First-principles data

According to optB88-vdW//rev-vdW-DF2, the reaction Ru(acac)3* → Ru(CH3C(O)CHC(CH2)O)(acac)2* + H* on Ru(0001) precovered with 5.0 O per nm² (1.59 nm² cell, acac: acetylacetonate) (remark: the same calculation in rev-vdW-DF2 missed its lab check on clean surfaces' barriers) has an activation barrier from the adsorbed reactant of 0.19 eV and an energy of the transition state less that on the clean surface, both relative to the gas of 0.54 eV.

According to optB88-vdW//rev-vdW-DF2, decomposition of surface-bound SiCl₄ to SiCl₃* and Cl* on Ru/Si-terminated CsCl-type RuSi (110) (remark: the same calculation in rev-vdW-DF2 missed its lab check; DFT didn't follow the whole path) has an activation barrier from the adsorbed reactant of 0.72 eV and an energy of the transition state relative to the gas-phase reactant of 0.21 eV.

At the RPBE//rev-vdW-DF2 level, the reaction Co(Cp)* → Co(cyclo[CCHCHCHCH])* + H* on Si-terminated CoSi2(111) precovered with 2.0 Co(Cp) per nm² (1.49 nm² cell) (remark: only an estimate, as no saddle converged) shows an activation barrier from the adsorbed reactant of 2.22 eV and a reverse activation barrier from the separately adsorbed products of 1.69 eV.

According to optB88-vdW//rev-vdW-DF2, the reaction SiF2* → SiF* + F* on Si-terminated C54-TiSi2(111) (remark: the same calculation in rev-vdW-DF2 missed its lab check; the surface itself rearranges) has an activation barrier from the adsorbed reactant of 0.92 eV and an energy of the transition state relative to the gas-phase reactant of -0.69 eV.

According to r²SCAN+rVV10//rev-vdW-DF2, the reaction SiClF2* → SiF2* + Cl* on Si-terminated tetragonal MoSi2(112) (remark: the same calculation in rev-vdW-DF2 missed its lab check; the saddle has no imaginary mode on a rigid slab) has an activation barrier from the adsorbed reactant of 0.26 eV.

At the r²SCAN+rVV10//rev-vdW-DF2 level, the dissociation of adsorbed Al(N(CH₃)₂)(Me-amd) into Al(N(CH₃)₂)* and Me-amd* on Al/Co-terminated CoAl(110) (Me-amd: N,N'-dimethylacetamidinate) (remark: the same calculation in rev-vdW-DF2 missed its lab check; the slab's lower magnetic state isn't used) shows an activation barrier from the adsorbed reactant of 0.50 eV.

At the optB88-vdW//rev-vdW-DF2 level, SiO* dissociation to O* and Si* on the Si-terminated (112) surface of tetragonal WSi₂ (remark: the same calculation in rev-vdW-DF2 missed its lab check) shows an activation barrier from the adsorbed reactant of 0.41 eV and an energy of the transition state relative to the gas-phase reactant of -1.91 eV.

At the RPBE//rev-vdW-DF2 level, the reaction SiCl₂(a) → SiCl(a) + Cl(a) on PtSi(011), Si termination, b < a < c axis convention shows an activation barrier from the adsorbed reactant of 0.47 eV and an energy of the transition state relative to the gas-phase reactant of -0.91 eV.

At the rev-vdW-DF2 level, the Cp_ad → CHCHCHCHCH_ad reaction on the (111) face of Rh (remark: this method missed its lab check) shows an activation barrier from the adsorbed reactant of 1.14 eV.

At the optB88-vdW//rev-vdW-DF2 level, the Cl-transfer step from adsorbed SiCl₃ to the Mo(111) surface, SiCl₃* → SiCl₂* + Cl* (remark: the same calculation in rev-vdW-DF2 missed its lab check; further bonds break past the saddle) shows an activation barrier from the adsorbed reactant of 0.22 eV.

At the r²SCAN+rVV10//rev-vdW-DF2 level, splitting of chemisorbed SiH₃OCH₃ into adsorbed SiH₂OCH₃ and a hydrogen adatom on Si-terminated TaSi₂(101̄2) (remark: the same calculation in rev-vdW-DF2 missed its lab check) shows an activation barrier from the adsorbed reactant of 0.06 eV and an energy of the transition state relative to the gas-phase reactant of -1.23 eV.

According to r²SCAN+rVV10//rev-vdW-DF2, CH₃NC(CH₃)NCH(ads) → CH₃NC(CH₃)NC(ads) + H(ads) on NiAl(110) with mixed Al/Ni termination (remark: the same calculation in rev-vdW-DF2 missed its lab check) has an activation barrier from the adsorbed reactant of 0.92 eV.

At the RPBE//rev-vdW-DF2 level, the H-transfer step from adsorbed CH₃NHCH₂CH to the Ni(111) surface, CH₃NHCH₂CH* → CH₃NHCH₂C* + H* shows an activation barrier from the adsorbed reactant of 0.44 eV.

At the optB88-vdW//rev-vdW-DF2 level, the reaction CO2* → CO* + O* on Ir(111) precovered with 9.7 O per nm² (1.03 nm² cell) (remark: the same calculation in rev-vdW-DF2 missed its lab check on clean surfaces' barriers; the layer rearranges into a higher form than its reference, and a lower one may exist; the search may have missed a lower arrangement of the layer) shows an activation barrier from the adsorbed reactant of 1.98 eV, a reverse activation barrier from the separately adsorbed products of 0.81 eV, an energy of the transition state relative to the gas-phase reactant of 1.69 eV and an energy of the transition state less that on the clean surface, both relative to the gas of 1.36 eV.

According to RPBE//rev-vdW-DF2, SiF₃CH₃(ads) → SiF₂CH₃(ads) + F(ads) on NiSi(111) with mixed Ni/Si termination (remark: the reactant is unbound in this method, so this means little) has an activation barrier from the adsorbed reactant of 1.10 eV.

According to r²SCAN+rVV10//rev-vdW-DF2, the reaction Al(N(CH3)2)2(Cp)* → Al(N(CH3)2)2* + (Cp)* on Al-terminated θ-CuAl2(001) (remark: the same calculation in rev-vdW-DF2 missed its lab check) has an activation barrier from the adsorbed reactant of 0.83 eV and an energy of the transition state relative to the gas-phase reactant of -1.96 eV.